Computed values

According to r²SCAN, Y at the Al position paired with Li at the Al position in w-AlN (charge -2, atom: Y with 5 N at 2.08 to 2.74 Å, part of the defect) has a ground-state q_Bader(Y) of 1.94 e.